Li₂H₆SO₃ in Amm2, orthorhombic was studied in r²SCAN (remark: doubtful: it includes the strain energy of another functional's geometry), where its mixing energy relative to LiH₃O₂ and LiH₃S₂ in the C2/m structure equals 15.99 meV/atom.